Q: What does DFT (PBEsol) give for BaCaZn2Ge2 (No. 164) (remark: without LO-TO splitting)?
A: The maximum zone-center phonon frequency (no LO-TO splitting) is 218 1/cm.

Task: estimate the PET-MAD-S 1.6 (machine-learned potential) result for Mg4Rh2Ag3 (No. 164) (remark: without LO-TO splitting).
Answer: maximum zone-center phonon frequency (no LO-TO splitting) 305 1/cm

Task: estimate the PET-MAD-S 1.6 (machine-learned potential) result for Pb3Sn2S3Se2 (I4mm) (remark: without LO-TO splitting).
Answer: maximum zone-center phonon frequency (no LO-TO splitting) 223 1/cm

Task: estimate the DFT (PBEsol) result for Pt4NiCu4 (No. 139) (remark: without LO-TO splitting).
Answer: maximum zone-center phonon frequency (no LO-TO splitting) 220 1/cm

Q: What does r2SCAN meta-GGA give for VAu (No. 11) (remark: without LO-TO splitting)?
A: The maximum zone-center phonon frequency (no LO-TO splitting) is 272 1/cm.

Q: What does DFT (PBEsol) give for Zr5VRu4 (No. 123) (remark: not the ground state; doubtful; without LO-TO splitting)?
A: The maximum zone-center phonon frequency (no LO-TO splitting) is 270 1/cm.

Q: What does DFT (PBEsol) give for Sc3CuZn3Si2 (No. 189) (remark: without LO-TO splitting)?
A: The maximum zone-center phonon frequency (no LO-TO splitting) is 352 1/cm.

Q: What does DFT (PBEsol) give for Nb2Co3Sn (P63/mmc) (remark: without LO-TO splitting)?
A: The maximum zone-center phonon frequency (no LO-TO splitting) is 364 1/cm.

Q: What does PET-OMat-S (machine-learned potential) give for Co3Pt3Ni2 (No. 71) (remark: without LO-TO splitting)?
A: The maximum zone-center phonon frequency (no LO-TO splitting) is 230 1/cm.

Q: What does DFT (PBEsol) give for Zr6CO2 (P-31m) (remark: without LO-TO splitting)?
A: The maximum zone-center phonon frequency (no LO-TO splitting) is 553 1/cm.

Q: What does PET-OMAD-S (machine-learned potential) give for Mo8Ru (No. 139) (remark: without LO-TO splitting)?
A: The maximum zone-center phonon frequency (no LO-TO splitting) is 245 1/cm.

Q: What does DFT (PBEsol) give for Ti4InBiN2 (No. 187) (remark: without LO-TO splitting)?
A: The maximum zone-center phonon frequency (no LO-TO splitting) is 592 1/cm.

Q: What does DFT (PBEsol) give for LaMn3Ge2 (No. 194) (remark: without LO-TO splitting)?
A: The maximum zone-center phonon frequency (no LO-TO splitting) is 281 1/cm.

Q: What does DFT (PBEsol) give for V5Ru2Fe (I4/mmm) (remark: without LO-TO splitting)?
A: The maximum zone-center phonon frequency (no LO-TO splitting) is 325 1/cm.

Task: estimate the DFT (PBEsol) result for SrNi2Si2N (No. 139) (remark: without LO-TO splitting).
Answer: maximum zone-center phonon frequency (no LO-TO splitting) 940 1/cm

Task: estimate the SevenNet-l3i5 (machine-learned potential) result for Fe6CoPt2Ni (No. 99) (remark: without LO-TO splitting).
Answer: maximum zone-center phonon frequency (no LO-TO splitting) 323 1/cm

Q: What does DFT (PBEsol) give for Pd3Ag4 (Immm) (remark: without LO-TO splitting)?
A: The maximum zone-center phonon frequency (no LO-TO splitting) is 199 1/cm.

Task: estimate the PET-OMat-S (machine-learned potential) result for Co4Pd (No. 164) (remark: without LO-TO splitting).
Answer: maximum zone-center phonon frequency (no LO-TO splitting) 289 1/cm

Task: estimate the DFT (PBEsol) result for Ir3PtGa4 (No. 123) (remark: without LO-TO splitting).
Answer: maximum zone-center phonon frequency (no LO-TO splitting) 251 1/cm

Q: What does SevenNet-0+D3(BJ) (machine-learned potential) give for SnHgSe2 (No. 160) (remark: without LO-TO splitting)?
A: The maximum zone-center phonon frequency (no LO-TO splitting) is 200 1/cm.

Task: estimate the rVV10 result for MoSeTe (No. 44) (remark: without LO-TO splitting).
Answer: maximum zone-center phonon frequency (no LO-TO splitting) 302 1/cm

Task: estimate the DFT (PBEsol) result for LiNbIrAl (No. 216) (remark: without LO-TO splitting).
Answer: maximum zone-center phonon frequency (no LO-TO splitting) 451 1/cm

Task: estimate the PET-OMAD-S (machine-learned potential) result for PdAu2Cu2Zn2 (No. 12) (remark: without LO-TO splitting).
Answer: maximum zone-center phonon frequency (no LO-TO splitting) 193 1/cm

Q: What does SevenNet-0 (machine-learned potential) give for Rh5Zn (P4/mmm) (remark: without LO-TO splitting)?
A: The maximum zone-center phonon frequency (no LO-TO splitting) is 198 1/cm.

Task: estimate the SevenNet-0 (machine-learned potential) result for Fe5Pt5Pd2 (C2/m) (remark: without LO-TO splitting).
Answer: maximum zone-center phonon frequency (no LO-TO splitting) 216 1/cm

Task: estimate the DFT (PBEsol) result for Pt3Sn4 (No. 12) (remark: without LO-TO splitting).
Answer: maximum zone-center phonon frequency (no LO-TO splitting) 201 1/cm

Q: What does MACE-MPA-0 (machine-learned potential) give for CoNiCu4 (No. 8) (remark: without LO-TO splitting)?
A: The maximum zone-center phonon frequency (no LO-TO splitting) is 250 1/cm.

Task: estimate the PET-OMat-S (machine-learned potential) result for SrMnTeO6 (No. 149) (remark: without LO-TO splitting).
Answer: maximum zone-center phonon frequency (no LO-TO splitting) 653 1/cm

Task: estimate the DFT (PBEsol) result for Sc5Pd4Al (P4/mmm) (remark: without LO-TO splitting).
Answer: maximum zone-center phonon frequency (no LO-TO splitting) 295 1/cm

Task: estimate the DFT (PBEsol) result for Ba3Ga2 (C2/c) (remark: without LO-TO splitting).
Answer: maximum zone-center phonon frequency (no LO-TO splitting) 179 1/cm

Q: What does DFT (PBEsol) give for Ti2WMoC4 (No. 12) (remark: without LO-TO splitting)?
A: The maximum zone-center phonon frequency (no LO-TO splitting) is 726 1/cm.

Q: What does MACE-MPA-0 (machine-learned potential) give for PdAu3Sn6 (No. 14) (remark: without LO-TO splitting)?
A: The maximum zone-center phonon frequency (no LO-TO splitting) is 161 1/cm.